Calculations on a Ga vacancy with added 3 H near the interface of Al2SiO5 on GaN(0001) (3.5 Å into the GaN from interface 1, the Ga face, (0001), of GaN against Al2SiO5) with HSE06 (remark: one site in one model; the defect moves or rebonds away from this site; includes a wider rearrangement of the stack; not checked against measurements) yield a binding energy (positive if bound) relative to 3 separate atoms of interstitial H 5.1 Å into the GaN (Fermi level at mid-gap of GaN) of 9.03 eV.